{"compound": "layered hexagonal (held flat) Al0.75Sc0.25N with As on 8.33% of the anion sites", "system": "stress-free, one quasi-random Al36Sc12N44As4 cell", "method": "r2SCAN+rVV10", "remark": "not checked against measurements", "energy difference from the wurtzite phase, E − E_wurtzite [meV per formula unit]": 234.3}
{"compound": "Fe-substituted AlN in the rocksalt structure (Fe cation-site fraction 4.17%)", "system": "unstressed, disorder represented by a single Al46Fe2N48 quasirandom cell", "method": "LDA", "remark": "the same calculation in r2SCAN+rVV10 missed its lab check", "energy difference from the wurtzite phase, E − E_wurtzite [meV per formula unit]": 157.0}
{"compound": "Se-doped layered hexagonal Zn0.67Mg0.33O, held flat, with Se on 4.17% of anion sites", "system": "unstressed, disorder represented by a single Zn32Mg16O46Se2 quasirandom cell", "method": "HSE06 on r2SCAN+rVV10 geometries", "remark": "not checked against measurements", "energy difference from the wurtzite phase, E − E_wurtzite [meV per formula unit]": 98.8}
{"compound": "layered hexagonal (held flat) GaN with Be on 8.33% of the cation sites and Ge on 8.33% of the cation sites", "system": "stress-free, one quasi-random Ga40Be4Ge4N48 cell", "method": "r2SCAN", "remark": "not checked against measurements", "energy difference from the wurtzite phase, E − E_wurtzite [meV per formula unit]": 456.7}
{"compound": "layered hexagonal (held flat) Al0.75Sc0.25N with Hf on 2.08% of the cation sites and C on 2.08% of the anion sites", "system": "stress-free, one quasi-random Al35Sc12HfCN47 cell", "method": "PBEsol", "remark": "not checked against measurements", "energy difference from the wurtzite phase, E − E_wurtzite [meV per formula unit]": 67.7}
{"compound": "zinc blende GaN with Ca on 4.17% of the cation sites and Ge on 4.17% of the cation sites", "system": "stress-free, one quasi-random Ga44Ca2Ge2N48 cell", "method": "HSE06 on r2SCAN+rVV10 geometries", "remark": "not checked against measurements", "energy difference from the wurtzite phase, E − E_wurtzite [meV per formula unit]": 33.5}
{"compound": "(Ca, Hf)-codoped Al0.75Sc0.25N in the rocksalt structure (8.33% and 8.33% of cation sites, respectively)", "system": "unstressed, disorder represented by a single Al28Sc12Hf4Ca4N48 quasirandom cell", "method": "r2SCAN+rVV10", "remark": "this method missed its lab check", "energy difference from the wurtzite phase, E − E_wurtzite [meV per formula unit]": 98.3}
{"compound": "(Mg, Ge)-codoped AlN in the rocksalt structure (12.5% and 12.5% of cation sites, respectively)", "system": "unstressed, disorder represented by a single Al36Mg6Ge6N48 quasirandom cell", "method": "HSE06 on r2SCAN+rVV10 geometries", "remark": "the same calculation in r2SCAN+rVV10 missed its lab check", "energy difference from the wurtzite phase, E − E_wurtzite [meV per formula unit]": 321.6}
{"compound": "layered hexagonal (held flat) BeO with Zn on 4.17% of the cation sites", "system": "stress-free, one quasi-random Be46Zn2O48 cell", "method": "r2SCAN+rVV10", "remark": "not checked against measurements", "energy difference from the wurtzite phase, E − E_wurtzite [meV per formula unit]": 286.1}
{"compound": "sphalerite-structure Al0.75Sc0.25N:(Ca,Ti) with 8.33 at.% Ca and 8.33 at.% Ti relative to all cations", "system": "unstressed, disorder represented by a single Al28Sc12Ti4Ca4N48 quasirandom cell", "method": "r2SCAN", "remark": "not checked against measurements", "energy difference from the wurtzite phase, E − E_wurtzite [meV per formula unit]": 123.9}
{"compound": "(Be, Si)-codoped GaN in the rocksalt structure (12.5% and 12.5% of cation sites, respectively)", "system": "unstressed, disorder represented by a single Ga36Be6Si6N48 quasirandom cell", "method": "r2SCAN+rVV10", "remark": "this method missed its lab check", "energy difference from the wurtzite phase, E − E_wurtzite [meV per formula unit]": 879.4}
{"compound": "(Na, In)-codoped ZnO in the rocksalt structure (25% and 25% of cation sites, respectively)", "system": "unstressed, disorder represented by a single Zn24Na12In12O48 quasirandom cell", "method": "r2SCAN", "remark": "the same calculation in r2SCAN+rVV10 missed its lab check", "energy difference from the wurtzite phase, E − E_wurtzite [meV per formula unit]": -102.8}
{"compound": "cubic zinc-blende ZnO with 4.17% of the cations substituted by Co", "system": "unstressed, disorder represented by a single Zn46Co2O48 quasirandom cell", "method": "LDA", "remark": "not checked against measurements; a structure has almost no gap, so the k-mesh may be too coarse", "energy difference from the wurtzite phase, E − E_wurtzite [meV per formula unit]": 10.7}
{"compound": "zb-Zn0.67Mg0.33O:Ce with Ce on 4.17% of cation sites and compensating cation vacancies on 4.17%", "system": "unstressed, disorder represented by a single Zn28Mg16Ce2O48 quasirandom cell", "method": "HSE06 on r2SCAN+rVV10 geometries", "remark": "not checked against measurements", "energy difference from the wurtzite phase, E − E_wurtzite [meV per formula unit]": 31.9}
{"compound": "sphalerite-structure AlN:(Zn,Ge) with 8.33 at.% Zn and 8.33 at.% Ge relative to all cations", "system": "unstressed, disorder represented by a single Al40Zn4Ge4N48 quasirandom cell", "method": "r2SCAN", "remark": "not checked against measurements", "energy difference from the wurtzite phase, E − E_wurtzite [meV per formula unit]": 15.8}
{"compound": "zb-ZnO:Si with Si on 4.17% of cation sites and compensating cation vacancies on 4.17%", "system": "unstressed, disorder represented by a single Zn44Si2O48 quasirandom cell", "method": "r2SCAN+rVV10", "remark": "not checked against measurements", "energy difference from the wurtzite phase, E − E_wurtzite [meV per formula unit]": 19.3}
{"compound": "sphalerite-structure GaN:(Mg,Ge) with 25 at.% Mg and 25 at.% Ge relative to all cations", "system": "unstressed, disorder represented by a single Ga24Mg12Ge12N48 quasirandom cell", "method": "r2SCAN", "remark": "not checked against measurements", "energy difference from the wurtzite phase, E − E_wurtzite [meV per formula unit]": 24.4}
{"compound": "rock salt GaN with Li on 4.17% of the cation sites and Si on 8.33% of the cation sites", "system": "stress-free, one quasi-random Ga42Si4Li2N48 cell", "method": "r2SCAN+rVV10", "remark": "this method missed its lab check", "energy difference from the wurtzite phase, E − E_wurtzite [meV per formula unit]": 824.9}
{"compound": "rock salt AlN with Li on 12.5% of the cation sites and Ta on 12.5% of the cation sites", "system": "stress-free, one quasi-random Al36Li6Ta6N48 cell", "method": "PBEsol", "remark": "the same calculation in r2SCAN+rVV10 missed its lab check", "energy difference from the wurtzite phase, E − E_wurtzite [meV per formula unit]": -62.3}
{"compound": "sphalerite-structure ZnO:(Na,Y) with 8.33 at.% Na and 8.33 at.% Y relative to all cations", "system": "unstressed, disorder represented by a single Zn40Na4Y4O48 quasirandom cell", "method": "HSE06 on r2SCAN+rVV10 geometries", "remark": "not checked against measurements", "energy difference from the wurtzite phase, E − E_wurtzite [meV per formula unit]": 25.1}
{"compound": "layered hexagonal ZnS doped with 8.33 cat% Cd, held flat", "system": "unstressed, disorder represented by a single Zn44Cd4S48 quasirandom cell", "method": "HSE06 on r2SCAN+rVV10 geometries", "remark": "not checked against measurements", "energy difference from the wurtzite phase, E − E_wurtzite [meV per formula unit]": 323.2}
{"compound": "layered hexagonal (held flat) ZnO with Sc on 12.5% of the cation sites and compensating vacancies on 6.25% of the cation sites", "system": "stress-free, one quasi-random Zn39Sc6O48 cell", "method": "LDA", "remark": "not checked against measurements", "energy difference from the wurtzite phase, E − E_wurtzite [meV per formula unit]": 48.8}
{"compound": "B1-phase Zn0.67Mg0.33O with Y occupying 12.5% of the cation sites and 6.25% of the cation sites vacant for charge compensation", "system": "unstressed, disorder represented by a single Zn23Mg16Y6O48 quasirandom cell", "method": "r2SCAN", "remark": "the same calculation in r2SCAN+rVV10 missed its lab check", "energy difference from the wurtzite phase, E − E_wurtzite [meV per formula unit]": -24.1}
{"compound": "zinc blende AlN with Ca on 2.08% of the cation sites and O on 2.08% of the anion sites", "system": "stress-free, one quasi-random Al47CaN47O cell", "method": "r2SCAN+rVV10", "remark": "not checked against measurements", "energy difference from the wurtzite phase, E − E_wurtzite [meV per formula unit]": 53.7}
{"compound": "ZnO, layered hexagonal, buckling suppressed by constraint, Al dopant on 8.33% and compensating V_cation on 4.17% of cation sites", "system": "unstressed, disorder represented by a single Zn42Al4O48 quasirandom cell", "method": "r2SCAN", "remark": "not checked against measurements", "energy difference from the wurtzite phase, E − E_wurtzite [meV per formula unit]": 93.4}
{"compound": "layered hexagonal phase of Al0.75Sc0.25N containing magnesium at 2.08% and zirconium at 2.08% of the cation sites, constrained to stay flat", "system": "unstressed, disorder represented by a single Al34Sc12ZrMgN48 quasirandom cell", "method": "HSE06 on r2SCAN+rVV10 geometries", "remark": "not checked against measurements", "energy difference from the wurtzite phase, E − E_wurtzite [meV per formula unit]": 101.1}
{"compound": "rock salt ZnO with In on 12.5% of the cation sites and compensating vacancies on 6.25% of the cation sites", "system": "stress-free, one quasi-random Zn39In6O48 cell", "method": "r2SCAN", "remark": "the same calculation in r2SCAN+rVV10 missed its lab check", "energy difference from the wurtzite phase, E − E_wurtzite [meV per formula unit]": 90.9}
{"compound": "Zn0.67Mg0.33O, layered hexagonal, buckling suppressed by constraint, La dopant on 8.33% and compensating V_cation on 4.17% of cation sites", "system": "unstressed, disorder represented by a single Zn26Mg16La4O48 quasirandom cell", "method": "PBEsol", "remark": "not checked against measurements", "energy difference from the wurtzite phase, E − E_wurtzite [meV per formula unit]": 73.7}
{"compound": "layered hexagonal phase of GaN containing beryllium at 25% and hafnium at 25% of the cation sites, constrained to stay flat", "system": "unstressed, disorder represented by a single Ga24Be12Hf12N48 quasirandom cell", "method": "PBEsol", "remark": "not checked against measurements", "energy difference from the wurtzite phase, E − E_wurtzite [meV per formula unit]": 205.6}
{"compound": "B1-phase Zn0.67Mg0.33O with Zr occupying 2.08% of the cation sites and 2.08% of the cation sites vacant for charge compensation", "system": "unstressed, disorder represented by a single Zn30Mg16ZrO48 quasirandom cell", "method": "PBEsol", "remark": "the same calculation in r2SCAN+rVV10 missed its lab check", "energy difference from the wurtzite phase, E − E_wurtzite [meV per formula unit]": 37.9}
{"compound": "layered hexagonal phase of AlN containing zinc at 25% and germanium at 25% of the cation sites, constrained to stay flat", "system": "unstressed, disorder represented by a single Al24Zn12Ge12N48 quasirandom cell", "method": "HSE06 on r2SCAN+rVV10 geometries", "remark": "not checked against measurements", "energy difference from the wurtzite phase, E − E_wurtzite [meV per formula unit]": 376.9}
{"compound": "rock salt GaN with Li on 8.33% of the cation sites and Hf on 16.7% of the cation sites", "system": "stress-free, one quasi-random Ga36Hf8Li4N48 cell", "method": "PBEsol", "remark": "the same calculation in r2SCAN+rVV10 missed its lab check", "energy difference from the wurtzite phase, E − E_wurtzite [meV per formula unit]": 434.6}